| crystal | space group | system | functional | remark | result |
|---|---|---|---|---|---|
| Ba3LaTi4O12 | No. 123 | neutral vacant barium site (VBa) (site 1 of 3), 40-atom cell | PBEsol | - | average outward breathing displacement of the defect's nearest neighbours 0.060 Å; maximum displacement of a host atom from its unrelaxed position 0.145 Å |
| SbS | P-3m1 | Te substituting for Sb (site 2 of 3), 1 in 18 | r2SCAN+D3(BJ) | doubtful: the cells may differ in a second way, such as a distortion that only some of them made, so their differences needn't come from the stated change | a 4.004 Å; unit-cell parameter c 22.61 Å; lattice volume change on a per-atom basis 2.320 % |
| ScAg5O9 | No. 1 | close pair | PBEsol | - | E(pair) − E(isolated defects) -0.212 eV |
| Ti3Al7 | No. 2 | neutral antisite aluminum on the titanium sublattice (AlTi) (next to 10 Al and 2 Ti), 30-atom cell, Al-rich | HSE06 | doubtful: it includes the strain energy of another functional's geometry | defect formation energy 0.1 eV |
| CoCu2Al3 | P3m1 | (11-20) surface, 5.4 Å film | vdW-DF-cx | - | vacuum work function 4.2 eV |
| Ta10CuPd | No. 2 | - | HSE06 | - | D(E) averaged from about 0.4 eV below to about 0.4 eV above E_F 0.610 states/eV per atom; alloy formation enthalpy from the C2/m parent compounds Ta5Cu and Ta5Pd 1.638 meV atom⁻¹ |
| In3Ga2Sb5 | No. 8 | neutral vacant antimony site (VSb) (next to 1 Ga and 3 In), 30-atom cell | r2SCAN | - | average outward breathing displacement of the defect's nearest neighbours -0.298 Å; maximum displacement of a host atom from its unrelaxed position 0.936 Å |
| HgIn2PbCl4(010) | No. 12 | 4.3 Å film | HSE06 | - | valence band maximum below the vacuum level 6.1 eV |
| NbNiCuAl(110) | No. 216 | 6.3 Å film | HSE06 | - | D(E) averaged from about 0.2 eV below to about 0.2 eV above E_F 0.404 states/eV per atom |
| NiCuSb2 | P-3m1 | (10-10) surface, 14.0 Å film | r2SCAN | - | vacuum work function 4.6 eV |
| BaCuCoF6 | No. 5 | - | PBEsol+DMFT | - | max. long-lived d moment (PM state) 2.907 μB; largest unscreened (instantaneous) d-shell local moment 2.923 μB |
| BaCuPS4(100) | No. 82 | 10.1 Å film | HSE06 | - | average nearest-neighbor distance ⟨d_NN⟩ 2.239 Å; height difference between the highest and lowest nuclei in the film 8.712 Å; shortest nearest-neighbor distance 2.007 Å |
| Cs2SrPb2Se4 | C2/m | neutral Cs interstitial, 27-atom cell | HSE06 | - | calculated maximum gap around the Fermi energy 1.507 eV; calculated energy gap between occupied and unoccupied states 0.000 eV |
| NaOsO3 | Pnma | (001) surface, 10.6 Å film | vdW-DF | - | D(E) averaged from about 0.2 eV below to about 0.2 eV above E_F 0.449 states/eV per atom |
| Ba2Pt6GaAs | No. 166 | - | PBEsol | - | E_f -0.6 eV/atom |
| MgZnS2 | No. 115 | neutral interstitial helium atom (He_{i}), under +1.5% of biaxial strain in the (001) plane, 32-atom cell | HSE06 | - | calculated maximum gap around the Fermi energy 3.796 eV; calculated energy gap between occupied and unoccupied states 3.796 eV |
| Y7PbN8 | Fmmm | close pair | HSE06 | - | calculated energy gap between occupied and unoccupied states 0.000 eV |
| La3N2S(11-20) | No. 164 | 9.5 Å film | HSE06 | - | vacuum work function 2.0 eV |
| Zn4CuNiSe8 | F-43m | - | PBEsol | doubtful | alloy formation enthalpy from the F-43m parent compounds Zn5NiSe8 and Cu5NiSe8 17.09 meV atom⁻¹ |
| SrBe2P2(100) | No. 139 | 9.1 Å film | LDA | doubtful: it includes the strain energy of another functional's geometry | specific surface energy 1.2 J m-2 |
| KScSe2 | R-3m | (11-20) surface, 7.9 Å film | r2SCAN | - | E_vac − E_CBM 2.7 eV |
| IrAl3(010) | No. 63 | 9.5 Å film | HSE06 | - | calculated bandgap 0.0 eV |
| Y3ScTe8 | No. 5 | - | PBEsol | - | mean atomic volume 28 Å³/atom |
| TlCdBr3 | No. 62 | - | HISS | - | calculated bandgap 4.0 eV |
| Co5Al(10-10) | No. 189 | 3.7 Å film | r2SCAN | - | specific surface energy 2.6 J m-2 |
| BAl4PSb2As2 | No. 6 | - | PBEsol | - | E_f -0.1 eV/atom |
| Y2S3(010) | No. 62 | 3.8 Å film | r2SCAN+D3(BJ) | - | valence band maximum below the vacuum level 6.8 eV |
| V5RhPt4 | No. 123 | - | PBEsol | - | elastic tensor component C33 451.0 GPa; elastic tensor component C44 171.0 GPa; Poisson's ratio from the Hill-averaged bulk and shear moduli 0.267; longitudinal sound velocity v_l (polycrystalline) 5.802 km/s; transverse elastic wave velocity in the polycrystal 3.272 km/s; Debye characteristic temperature from elastic data 453.4 K |
| HfTi2O(100) | No. 65 | 11.4 Å film | HSE06 | - | calculated bandgap 0.0 eV |
| HfTe5 | No. 63 | tin at the hafnium position (SnHf), 1 in 6 | r2SCAN | doubtful: it includes the strain energy of another functional's geometry | substitutional energy 3.8 eV |
| InAl3As4 | No. 115 | neutral antisite indium on the arsenic sublattice (InAs) (site 2 of 5), 32-atom cell | r2SCAN | - | average outward breathing displacement of the defect's nearest neighbours 0.150 Å; maximum displacement of a host atom from its unrelaxed position 0.221 Å |
| BaSrUNiO6 | No. 216 | - | HSE06 | - | E_f -2.9 eV/atom |